First-principles data

| Compound | Symmetry | Case | measured | Method | Result |
|---|---|---|---|---|---|
| BaSCl | Immm | - | - | derived from diffusion Monte Carlo on cohesion (with LDA's fixed nodes) and from the RPA on formation and cohesion (on r²SCAN's orbitals) | cohesive-energy deficit in the random-phase approximation (RPA) 0.19 eV/atom |
| bixbyite Y2O3 | - | - | bulk modulus 145 GPa | r²SCAN | K0 149 GPa |
| Co2Na4K2O5 | P42/mnm | - | - | HSE06 | calculated band-gap energy 3.31 eV |
| rutile-type SiO2 | - | (100) surface plane | SiO2 (amorphous): mean surface energy 0.27 J/m² (surface enthalpy) | r²SCAN | surface energy γ 1.34 J m-2 |
| SnMgP2 | I-42d | - | - | r²SCAN | atomic volume 25.0 A^3/atom |
| Sn3BaO4 | P-62c | - | - | HSE06 | calculated band-gap energy 2.58 eV |
| Li3OCl | Pm-3m | (310) surface | - | r²SCAN | surface energy γ 0.67 J m-2 |
| NH4AlF4 | P42/mbc | - | - | the RPA on formation and cohesion (on r²SCAN's orbitals) | E_coh (RPA) 4.10 eV/atom; formation energy from exact exchange plus RPA correlation (EXX+RPA) -2.09 eV/atom |
| RuTaO4 | I41md | - | - | PBEsol+DMFT at 600 K | magnetic-ion contribution to the states at the poorer edge of the DMFT gap (0 if there is no gap or a wide band sets it) 77 % |
| Cu2RbS3 | C2/m | - | - | r²SCAN | enthalpy of formation -0.43 eV/atom |
| Ca3SiBr2 | Immm | - | - | r²SCAN+rVV10 | density 3.00 g cm⁻³; energy relative to competing phases 18 meV/atom; cohesion energy 3.82 eV/atom |
| POClF2 | Pnma | (201) surface plane | - | r²SCAN+rVV10 | surface energy γ 0.12 J m-2 |